First-principles data

formula & space group & case & functional & remark & result \\
\hline
silanol-terminated SiO$_{2}$ (α-cristobalite, (101) face) with 4.9 single ≡Si–OH sites per nm² & - & O atom (in C6H19GaHfN3O2; bonded to Ga and Hf) of the adsorbed product of the step Ga-O-H* + Hf(NMe2)4 → Ga-O-Hf(NMe2)3* + HNMe2 (earlier: GaMe3 binds at O-H and loses Me as CH4, then H2O replaces the grafted group's Me with OH, releasing CH4 (twice)), coverage = 0.61/nm2 & PBEsol ΔSCF on r²SCAN+rVV10 geometries & not checked against measurements; the product may have lower forms & O 1s CLS relative to O coordinated to 2 H in an isolated H$_{2}$O molecule -3.76 eV \\
gas-phase dissociative electron attachment e⁻ + Hhfac → CF3C(OH)CC(O)CF3 + H⁻ & - & parent molecule: hexafluoroacetylacetone (enol) & ωB97M-V//ωB97X-D3(BJ) & not checked against measurements & thermochemical reaction threshold ΔE(0 K) 4.36 eV \\
magnesium aluminate spinel & Fd$\bar{3}$m & Cr interstitial (Cr$_{\mathrm{i}}$) & HSE06 hybrid DFT & a lower state may be missing; this method missed its lab check on levels & ZPL position for hole capture by a center of charge +2 3.71 eV; reorganization energy for hole capture by the q = +2 defect 2.17 eV; mean phonon energy E$_{ph}$ for capture of a hole by the +2 charge state 72 meV; classical hole capture barrier (q = +2) 0.27 eV; emission peak energy for radiative hole capture in charge state +2 1.54 eV; emission linewidth at 300 K for hole capture by the +2 charge state 0.99 eV \\
interfacial O vacancy in the SiO$_{2}$/Si(001) model 2 & - & at a depth of 2.5 Å in amorphous SiO$_{2}$ from interface 1, 2-fold coordinated by Si & HSE06 hybrid DFT & one site in one model; one charge is only metastable; this method missed its lab check; includes rebonding & ΔQ between the relaxed geometries of charge states +1 and 0 14.2 amu^½ Å \\
La$_{2}$CCl & R$\bar{3}$m & structure optimized with r2SCAN & r²SCAN + spin-orbit coupling + Boltzmann transport with a constant mean free path & the same calculation in r2SCAN missed its lab check; so anisotropic that a polycrystal's value can lie far from the mean & apparent carrier concentration from the magnitude of the mean Hall coefficient at 295 K 1.75 ×10²² cm⁻³; Hall mobility μ$_{H}$ at 295 K per nanometer of mean free path 1.65 cm²/Vs \\
gas-phase dissociative electron attachment e⁻ + Ru(CNMe) → Ru⁻ + CNMe & - & CNMe: methyl isocyanide & ωB97M-V//ωB97X-D3(BJ) & not checked against measurements; an atom's spin-orbit lowering may be too small & thermochemical reaction threshold ΔE(0 K) 0.79 eV \\
fcc iridium & Fm$\bar{3}$m & Mg at a substitutional site (Mg$_{\mathrm{Ir}}$) & GGA-PBEsol & this method missed its lab check & trace of the relaxation volume tensor 0.7 Å³; slope of the defect formation energy versus biaxial strain in the (111) plane (tensile positive) -25 meV/%; ∂E$_{form}$/∂ε for [100] uniaxial loading with free lateral relaxation, tensile strain positive -7 meV/% \\
gas-phase dissociative ionization e⁻ + GeMe2(NMe2) → GeMe(NMe2)⁺ + CH3 + 2 e⁻ & - & - & r²SCAN-D4//ωB97X-D3(BJ) & not checked against measurements & thermochemical reaction threshold ΔE(0 K) 9.13 eV \\
aqueous cleavage of the Si-O bond of Si(OH)2-O in the ring Si(OH)2O(SiH2O) (a cluster model of strained SiO2) by HF with H3O⁺ & - & 3 additional explicit water molecules, 1 M preassociated etchant, associative pathway & r²SCAN-D4/SMD//B3LYP-D4 & this method missed its lab check; in ωB97M-V/SMD it lies below a neighboring minimum, so is no barrier from that side & Gibbs free energy of TS2 (Si–O bond cleavage with H transfer) relative to the separated reactants at 25 °C -22.9 kJ/mol \\
hcp Os (30$\bar{3}$2)[1$\bar{2}$10] symmetric tilt boundary & - & - & LAK + Landauer transport & the same calculation in r2SCAN missed its lab check & resistance–area product (RA) 1.09 fΩ m²; R̄ 57.1 %; Landauer conductance divided by cross-sectional area 0.5219 ×10¹⁵ S/m² \\
Zn and Zr co-doped wurtzite AlN (8.33% and 8.33% of cation sites, respectively) & - & (0001) epitaxial film, +2% biaxial strain, alloy modeled by one Al$_{40}$Zn$_{4}$Zr$_{4}$N$_{48}$ SQS & GGA-PBEsol & the same calculation in r2SCAN+rVV10 missed its lab check & thickness-extensional coupling factor squared, k_t² 16.5 % \\
perovskite BaTiO$_{3}$ with 1 Ca substituting for Ti and 1 O vacancy per 8 formula units & - & lowest-energy configuration found, zero stress, space group Pm, pseudocubic axes with a ≤ b ≤ c & DFT-LDA & not checked against measurements; a lower form of the perovskite cell exists; functionals give different space groups; the cell is polar, so this may be a frozen ferroelectric's response; includes local shifts around the defects & P$_{ionic}$ from formal oxidation states 8.4 μC/cm2 \\
Cl⁺ elimination from AlCl(OH)⁺ in vacuum to yield Al(OH) & - & - & ωB97M-V//ωB97X-D3(BJ) & not checked against measurements & dissociation energy (T = 0 K) 8.37 eV \\
polar orthorhombic (Pca21) HfO$_{2}$ with Cd on 3.12% of the cation sites and compensating vacancies on 1.56% of the O sites & - & zero external stress, single Hf$_{31}$CdO$_{63}$ SQS cell, concerted ferroelectric switching by O migration across the cation layers via Pbcm & GGA-PBEsol & not checked against measurements & ferroelectric switching barrier 166.0 meV per formula unit; energy of the switched state relative to the initial state, with the dopant sites unchanged 0.0 meV per formula unit; half the switched polarization along c 65.9 μC/cm2 \\
InGaZnO$_{4}$ (amorphous, low density, 5.53 g/cm³) & - & In atom (bonded to 6 O; to 5 O without the defect; 2.50 Å from the defect) at interstitial H (charge -1; as a hydroxyl; nearest metals In at 2.5 Å, Ga at 2.5 Å, Ga at 2.6 Å, Zn at 2.6 Å and In at 3.1 Å) & r2SCAN meta-GGA & not checked against measurements; a learned potential made the glass; metals trap two of the electrons, and in HSE06 such forms are almost never as stable as charge +1; includes a lasting rearrangement of the glass; without the cell's charged background, about 0.2 eV higher per unit of positive charge; with the core hole its sign may differ & ΔE$_{B}$(In 1s, initial state) with respect to the pristine-film In average 0.09 eV; initial-state ΔBE(In 1s) vs. the same atom without the defect 0.00 eV \\
reaction Sc(Me-amd)3(g) + 3 Al(CH3CH(CH2)CH3)3(g) → Al3Sc(s) + 9/2 CH3CH(CH3)CH3(g) + 9/2 CH3C(CH2)CH3(g) + 3 CH3CHNCH3(g) + 3 HCN(g) + 3/2 H2(g) & - & Me-amd: N,N'-dimethylacetamidinate & optB88-vdW//rev-vdW-DF2 & this method missed its lab check, putting depositions too far uphill & electronic energy of reaction 8.61 eV; Gibbs free energy of reaction at 200 °C and 1 bar partial pressure of each gas -1.19 eV; Gibbs free energy of reaction at 300 °C and 1 bar partial pressure of each gas -3.02 eV; Gibbs free energy of reaction at 400 °C and 1 bar partial pressure of each gas -4.84 eV \\
the gas-phase dissociative ionization e⁻ + Rh(C2H4) → Rh⁺ + C2H4 + 2 e⁻ & - & - & CCSD(T)//ωB97X-D3(BJ) & not checked against measurements; an atom's spin-orbit lowering may be too small & thermochemical reaction threshold ΔE(0 K) 9.22 eV \\
otherwise Cl-covered Si(001)-2×1 & - & reaction C2H2(g) → C2H2* (addition to dangling bonds; one C atom bonds to each site) at the two atoms of one dimer (bare Ge and bare Ge), 2.36 nm² cell & RPBE//r²SCAN+rVV10 & not checked against measurements & adsorption energy prior to reaction, negative for binding -0.09 eV; ΔE$_{rxn}$ from the separated reactants to the product -1.45 eV \\
oxidation of the Si–Si bond in the silicon cluster model Si(OH)$_{2}$F–SiH$_{3}$ by aqueous peracetic acid & - & multistep oxidation in 1 M etchant with 3 extra explicit solvent waters & r²SCAN-D4/SMD//B3LYP-D4 & this method missed its lab check; the change with temperature is unreliable & log₁₀(k$_{TST}$/s⁻¹) per bond (80 °C, [etchant] = 1 M) 5.8 \\
O vacancy in amorphous Ga–Zn–O with a cation ratio Ga:Zn of 2:1 & - & 168-atom cell, configuration 3 & HISS & a learned potential made the glass; not checked against measurements & effective long-range hopping barrier with the deepest site as energy zero, charge +2 1.90 eV \\
tetragonal ZrO$_{2}$:Si (P42/nmc, Si at 18.8% of cations) & - & zero stress, one Zr$_{26}$Si$_{6}$O$_{64}$ special quasirandom structure (SQS) & r²SCAN+rVV10 & the tetragonal cell is distorted, and is tetragonal only on average & density 5.617 g/cm³; effective polar optical phonon frequency 299 cm⁻¹ \\
amorphous 1:3:2 indium-gallium-zinc oxide & - & Ga atom (bonded to 4 O at 1.82 to 1.94 Å), melt-quench model no. 1, without defects & r2SCAN meta-GGA & such values missed their lab check; a learned potential made the glass & gallium-71 quadrupolar coupling C_Q -19.9 MHz; quadrupolar asymmetry parameter η$_{Q}$ 0.42 \\
GaAl7N8 & Cm & As on N's site, an ordered alloy, on the 2a site with 3 Al + 1 Ga neighbours at a mean 1.91 Å, with the pure elements as reservoirs & HSE06 hybrid DFT & not checked against measurements & formation energy (E$_{F}$ = E$_{g}$/2) 5.17 eV; q minimizing the formation energy E$_{f}$(q) at E$_{F}$ = E$_{g}$/2 above the VBM 0.00 e; ΔE$_{f}$(q = +1) with the Fermi energy at the VBM 3.98 eV; ΔE$_{f}$(q = 0) with the Fermi energy at the VBM 5.17 eV \\
one Li atom on free-standing graphene with a divacancy & - & where it lands, in a periodic sheet of 70 atoms & r²SCAN+rVV10 & - & work function on the adatom side of the sheet 4.03 eV \\